Computed values

* single Y adatom on clean tetragonal W2N(001) (β-Mo2N structure): rev-vdW-DF2 (remark: the surface is metastable, as it has a lower form) d(ad–N), shortest, most stable site 2.20 Å, height above the topmost atom of the clean surface at the most stable adsorption site 1.90 Å, Bader charge at the most stable site 1.16 e, unsigned Hirshfeld spin moment of the adatom in its ground-state adsorption site 0.00 μB